{"compound": "Si3N4 (trisilicon tetranitride)", "space_group": "P31c", "system": "with the lattice vectors of Ge3N4", "method": "RPBE", "average electron effective mass [m₀]": 0.34, "experimental value": "Si3N4 (amorphous): electron mass 0.5 m_e (film, approximate value)"}
{"compound": "BN (boron nitride)", "space_group": "P6_3/mmc", "system": "(0001) in-plane biaxial strain of -0.5%", "method": "DFT-LDA", "average electron effective mass [m₀]": 0.49}
{"compound": "CuC5N3H4S", "space_group": "P2_1", "system": "biaxially strained by +1% in the (001) plane, cell otherwise fixed", "method": "PBE+D3(BJ)", "average electron effective mass [m₀]": 6.10}
{"compound": "AlGa5P6", "space_group": "P3m1", "system": "+4.5% shear deformation between [0001] and [1-100]", "method": "GLLB-SC", "average electron effective mass [m₀]": 0.41}